crystal, case, functional, remark, "log10 of the rate constant in s⁻¹ (once the molecule is beside the bond, 400 °C)", "log10 of the rate constant in s⁻¹ (once the molecule is beside the bond, 900 °C)"
TiSi2O6 in non-crystalline form, "reaction Si-O + H2O → Si-OH + H-O of one molecule with one Si-O bond, at a representative 1.61 Å Si–O bond, attacked Si coordinated by 4 O, leaving O by 1 Si and 1 Ti, Si–O–Ti angle 139°", transition-state theory on r2SCAN+rVV10, not checked against measurements; a learned potential made the glass; other bonds change too; the search is unsure in glasses with a metal; the attacked bond doesn't fully break; a higher saddle may lie on the way; no tunnelling or back reaction, 0.3, 4.6